{"formula": "TiGe₂C₃", "sg": "P6₃mc", "case": "fixed TiSi₂C₃ cell", "xc": "r2SCAN", "nearest-neighbor distance averaged over all atoms [Å]": 1.927, "avg. NN distance at the Ge site (4 neighbors) [Å]": 1.925}